Calculated properties

dimerized Ge(100) (2×1) fully covered by OH/H pairs, one per dimer, with the OH groups in line along one side of the row, surface O atom (bonded to Ge, and to Sn of the adsorbate; level with the adsorbate-free surface's top heavy atom) beside the adsorbed product of the step O-H* + Sn(NMe2)4 → O-Sn(NMe2)3* + HNMe2, coverage 0.78 per nm²
functional: r2SCAN+rVV10
remark: the product may have lower forms
O-Ge bond distance: 1.77 angstrom
length of the O-Sn bond to the adsorbed species: 1.96 angstrom